DFT results

With PBEsol0, we obtain for CO₂ in P4₂/mnm (at 2 GPa) a calculated band gap of 9.1 eV. With DFT-LDA, we obtain for Zr₃Pd₄In₂ intermetallic in P3̄m1 (at 6 GPa) a calculated band gap of 0.0 eV.